First-principles data

MoO2Cl2 on a (2×2)-O overlayer at fcc hollows on Pt(111), θ_O = 1/4 ML, adsorbed without dissociation, 0.94/nm² by r2SCAN+rVV10 (remark: the program warned about an electronic state; a bond of the surface opens) -> shortest interfacial Cl-Pt bond, adsorbate Cl to substrate Pt 2.42 Å, shortest interfacial O-Pt bond, adsorbate O to substrate Pt 2.02 Å, shortest interfacial Mo-O bond, adsorbate Mo to substrate O 1.81 Å, largest adsorption-induced change in Mo-Cl bond length 0.235 Å, largest adsorption-induced change in Mo-O bond length 0.133 Å